Crystal & Symmetry & Method & Remark & Result \\
\hline
BaAu2SnGe & P4/nmm & r²SCAN & metallic, and in good metals electrons carry most of the heat & bulk over shear modulus 2.47; longitudinal sound speed 3.31 km/s; transverse sound speed 1.70 km/s; mean sound speed 1.90 km/s; Debye temperature 195 K; minimum lattice thermal conductivity 0.44 W/(m K) \\
Y₂Zr₂O₇ (yttrium zirconate) & No. 12 & r²SCAN & - & bulk over shear modulus 4.57; longitudinal sound speed 5.60 km/s; transverse sound speed 2.30 km/s; mean sound speed 2.61 km/s; Debye temperature 306 K; minimum lattice thermal conductivity 0.88 W/(m K) \\
Ta-W compound TaW₂ & No. 63 & r²SCAN & - & states at the Fermi level 0.39 per eV per atom \\
silver mercury neptunium chloride (AgHgNpCl₆) & No. 149 & r²SCAN+rVV10 & - & hole mass (in the ab plane) 15 m_e; hole mass (along c) 4.8 m_e \\